crystal & system & functional & remark & number of broken back bonds in the cell \\
\hline
F-terminated rutile SnO2(110) (terminal fluorine 4.7 nm⁻², bridging fluorine 4.7 nm⁻²) with HF then adsorbed at a coverage of 0.8 nm⁻² & 1.29 nm² surface cell & r2SCAN+rVV10 & sensitive to the slab's thickness & 0.0 \\
initially clean amorphous HfO2 with 2.5 O atoms per nm² each replaced by 2 Br & 1.20 nm² surface cell & r2SCAN+rVV10 & a rebuilt layer, which a real surface needn't reach; one patch of a glass that a learned potential made & 1 \\
initially bare Ir(111), after adsorbing 15.7 N per nm² & 0.76 nm² cell & r2SCAN+rVV10 & a rebuilt layer, which a real surface needn't reach & 30 \\
initially bare Cu(111), after adsorbing 6.1 O per nm² & 0.66 nm² cell & r2SCAN+rVV10 & - & 0.0 \\
rearranged form of bare C54-TiSi2(001), after adsorbing 7.7 Cl per nm² & 1.57 nm² surface cell & r2SCAN+rVV10 & a rebuilt layer, which a real surface needn't reach & 13 \\
initially bare Al(110), after adsorbing 1.1 N per nm² & 0.90 nm² cell & r2SCAN+rVV10 & - & 0.0 \\
Si0.5Ge0.5(100)-(2×1), one H per dimer atom, with 1.6 H per nm² then replaced by Cl & 1.23 nm² surface cell & r2SCAN+rVV10 & one random arrangement of the alloy & 0.0 \\
initially bare InP(110), after adsorbing 6.1 HBr per nm² & 1.47 nm² cell & r2SCAN+rVV10 & a rebuilt layer, which a real surface needn't reach & 3 \\
germanium (111), monolayer hydrogen-terminated (one H per top Ge atom), after 7.2 H per nm² are replaced by iodine & 1.25 nm² surface cell & r2SCAN+rVV10 & - & 0.0 \\
α-quartz SiO2(0001), 9.7 geminal silanols/nm², after 0.7 OH/nm² were exchanged for F & 1.44 nm² surface cell & r2SCAN+rVV10 & - & 0.0 \\
reconstructed, initially clean β-Ga2O3(010) surface with 2.9 adsorbed H atoms per nm² & 1.37 nm² surface cell & r2SCAN+rVV10 & a rebuilt layer, which a real surface needn't reach & 16 \\
Ru(0001) + 1.3 H/nm² (adsorbed on the bare surface) & 0.76 nm² surface cell & r2SCAN+rVV10 & - & 0.0 \\